Calculated properties

[DFT-r2SCAN] YSiBO₅ (P3₁): calculated band-gap energy = 6.0 eV
[r²SCAN+rVV10] Ni₃Bi₂Se₂ (R-3m): magnetic moment = 0.0 μB/atom
[r²SCAN+rVV10] Fe₂OCl₄ (C2/m): largest local moment = 3.36 μ_B, magnetisation μ0M = 0.00 T, energy gain of the FM state over the most stable alternative spin configuration = -308 meV per magnetic atom
[DFT-r2SCAN] Rb₂MnCl₆ (Fm-3m): magnetic moment = 0.0 μB/atom
[DFT-PBE] MgPt (Pm-3m): magnetic moment = 0.0 μB/atom
[DFT-HSE06] ideal β-cristobalite GeO₂: magnetic moment = 0.0 μB/atom
[PBEsol+DMFT at 600 K] NaCr₃O₈ (C2/m): proportion of states on the magnetic ions at that gap's poorer edge = 8 %
[the RPA on formation and cohesion (on PBEsol's orbitals)] SrPtSi3 (I4mm): RPA formation energy = -0.63 eV/atom
[r²SCAN+rVV10] LiPtAuZn (I4/mmm): formation enthalpy = -0.5 eV/atom
[DFT-r2SCAN] NbNiPt (Imm2): K0 = 241 GPa
[DFT-r2SCAN] Li₂HgSb (P4/nmm): average volume per atom = 21 Å^3/atom
[DFT-r2SCAN] Na2RhAs (Cmcm), no spin: average volume per atom = 21 Å^3/atom
[DFT-HSE06] Cs₃TaTe₄ (P-42₁c): calculated smallest direct band-gap energy Eg,dir = 2.34 eV
[DFT-r2SCAN] PaRh2In (I4/mmm): magnetic moment = 0.0 μB/atom
[DFT-r2SCAN] Sr₂Ti₃O₈ (C2/m): magnetic moment = 0.0 μB/atom
[HSEsol] AgAlSnSe₄ (I-4): magnetic moment = 0.0 μB/atom
[DFT-PBE] NaIrO₃ (Fd-3m): average volume per atom = 13 Å^3/atom
[r²SCAN+rVV10] MgTiS₂Cl₂ (P-3m1): magnetic moment = 0.0 μB/atom
[DFT-r2SCAN] Cu₂NiO₄ (Pmma) (remark: the magnetic order is undecided): largest local moment = 0.78 μ_B, magnetisation μ0M = 0.34 T, abs((N_↑ − N_↓)/(N_↑ + N_↓)) at EF = 88 %
[r²SCAN+rVV10 with independent particles and HSE06's gap] Rb₃Cu₂Ti₂Cl₁₃ (Pmm2), gap: HSE06, wavelength: 589, thickness: 500: high-frequency dielectric constant ε∞ in the independent-particle approximation = 4.84
[r²SCAN+rVV10] ordered ZnIn₀.₅Ga₀.₅Te₂ (Ama2): magnetic moment = 0.0 μB/atom
[DFT-PBE] LaZn₃ (Cmcm): formation enthalpy = -0.3 eV/atom
[r²SCAN+U] ilmenite-type MgSiO₃: calculated smallest direct band-gap energy Eg,dir = 7.21 eV; vs measured: MgSiO3 (enstatite, Pbca): band gap 8.8 eV (300 K, normal-incidence specular reflectance)
[HSEsol] Cu₂SiSe₃ (Cc): formation enthalpy = -0.4 eV/atom